We ran r2SCAN on CaBe2As2 [P-3m1] (remark: without LO-TO splitting) and found that its highest zone-center phonon frequency is 478 cm⁻¹.